[r2SCAN meta-GGA] normal spinel Al₂MgO₄, Ti replacing Mg, 1 out of 8: theoretical largest energy gap near the Fermi level = 5.391 eV, theoretical energy separation between the highest filled and lowest empty states = 0.703 eV